Calculated properties

## rhombohedral Hf$_3$NbMo$_2$N$_6$ (R3, no. 146), W substituting for Hf (W$_{\mathrm{Hf}}$) (site 3 of 3), substitution level 1/12
AM05 results
remark: doubtful: it includes the strain energy of another functional's geometry
substitution energy E$_{sub}$: 2.29 eV

## monoclinic KLuW, neutral Lu self-interstitial (Lu$_{\mathrm{i}}$), cell size N$_{atoms}$ = 48
HSE results
calculated largest spacing between adjacent energy levels near the Fermi level: 3.688 eV
calculated energy gap between occupied and unoccupied states: 0.000 eV

## Cs2AgCl (Cmcm)
MACE-MPA-0 (machine-learned potential) results
volume: 47.0 A^3/atom

## tetragonal GdVO$_4$ (gadolinium vanadate) (I4$_1$/amd, no. 141), (100) slab, 3.6 Å thick
HSE results
highest spin magnetic moment among all atomic sites: 6.927 Bohr magnetons

## orthorhombic RbKAu$_2$S$_2$ (Amm2, no. 38)
HSE results
calculated largest spacing between adjacent energy levels near the Fermi level: 2.965 eV
calculated energy gap between occupied and unoccupied states: 2.965 eV

## monoclinic ordered InP$_{0.6}$Sb$_{0.4}$ (C2, no. 5), (100) slab, 4.8 Å thick
HSE results
calculated E$_g$: 0.00 eV

## ScFeCo2C (P4/mmm), Al substituting for Co, 1 in 12
GGA-PBEsol results
density of states within about 0.4 eV of the Fermi energy: 0.725 states/eV per atom
spin polarization near E$_F$: -10.11 %
cell spin magnetic moment: 2.143 Bohr magnetons
highest spin magnetic moment among all atomic sites: 0.264 Bohr magnetons

## orthorhombic Al$_5$P$_2$AsSb$_2$ (Imm2, no. 44)
r²SCAN results
calculated E$_g$: 1.04 eV

## hexagonal CaRh$_3$Sn$_2$ (P6mm, no. 183), Sr substituting for Ca (Sr$_{\mathrm{Ca}}$), substitution level 1/6
r²SCAN results
lattice constant a: 5.803 Å
cell parameter along the c axis: 4.114 Å
⟨d⟩ from the doped site to its 6 NNs: 3.154 Å
volume change per atom: 0.426 %

## HfTe3 (P21/m), W substituting for Hf, 1 in 8
r²SCAN results
density of states within about 0.4 eV of the Fermi energy: 0.281 states/eV per atom

## orthorhombic TiIr$_5$ (Cmmm, no. 65), (100) slab, 7.6 Å thick
HISS results
density of states within about 0.2 eV of the Fermi energy: 0.692 states/eV per atom

## rhombohedral Li$_4$OsH$_6$ (R$\bar{3}$c, no. 167), neutral Os vacancy (V$_{\mathrm{Os}}$), cell size N$_{atoms}$ = 44
HSE results
calculated largest spacing between adjacent energy levels near the Fermi level: 2.378 eV
cell spin magnetic moment: 2 Bohr magnetons
highest spin magnetic moment among all atomic sites: 0.900 Bohr magnetons